Simulation summary

compound; space group; functional; result
Sr2GeO4; I4/mmm; r2SCAN; energy spacing of the two uppermost valence bands 0.02 eV
Ag2NCl3; C2/m; HSE06; "calculated Eg (direct) 0.57 eV; calculated SOC-corrected band gap 0.44 eV; calculated Eg^dir (with SOC) 0.56 eV"